Calculated properties

compound & space group & functional & highest lattice vibrational frequency [1/cm] & average phonon frequency ⟨ω⟩ [1/cm] & Debye temperature Θ$_{D}$ based on the mean phonon frequency ⟨ω⟩ [K] & widest phononic band gap [1/cm] & zero-point vibrational energy [meV per atom] & isochoric specific heat capacity (298 K) [J/g·K] \\
\hline
Cs3LiF4 & C2/m & r2SCAN & 558 & 169 & 325 & 98 & 31.5 & 0.382 \\